Calculated properties

At the MACE-MPA-0 (machine-learned potential) level, Zr4HgC2Bi (space group P-6m2) (remark: without LO-TO splitting) shows a highest phonon wavenumber at q = 0 (without LO–TO splitting) of 445 cm⁻¹.
At the SCAN0 level, YLaK2O4 (space group P2/m) shows a theoretical E_gap of 6.10 eV.
At the mBEEF level, Rh8IrRuV2 (space group C2/m) (+3.6% shear strain between [100] and [010]) shows a density of states N(E) averaged over approximately EF ± 0.4 eV of 0.879 states/eV per atom.
At the DFT (PBEsol) level, GaBN2 (space group R3m) shows a volume of 8.6 Å3/atom.
At the SOGGA level, Co2TaY2 (space group Immm) shows a density of states N(E) averaged over approximately EF ± 0.2 eV of 0.910 states/eV per atom.
At the SevenNet-l3i5 (machine-learned potential) level, Ir3Ge (space group Fm-3m) (remark: without LO-TO splitting) shows a highest phonon wavenumber at q = 0 (without LO–TO splitting) of 72 cm⁻¹.
According to PET-OMAD-S (machine-learned potential), SnY4Te4 (space group C2/m) has a volume of 31.3 Å3/atom.
According to HSE06+D3(BJ), C14H14B2N2O12Pt (space group P-1) (at 4.5 GPa) has a theoretical E_gap of 2.61 eV.
According to TASK, Ag4C4N4Te3S (space group Pm) has an optical absorption threshold at 10 per micron of 3.689 eV, a R at 589 nm of 13.32 %, an index of refraction n for 589 nm light of 2.150, an index of refraction n for 193 nm light of 1.516 and a 193 nm extinction coefficient of 1.089.
At the MS2 level, SrBa2Te3 (space group P-3m1) shows a theoretical minimum direct energy gap of 2.349 eV.
According to PET-MAD-S 1.6 (machine-learned potential), ZnPd3Mg4 (space group R-3m) has a frequency of the lowest Γ-point optical mode (negative values denote imaginary frequencies) of 76.81 cm⁻¹.
According to r2SCAN meta-GGA, C10H8Br2Cl2Sb2Pt (space group P-1) (remark: doubtful: it includes the strain energy of another functional's geometry) has an E_f of 0.02 eV atom⁻¹.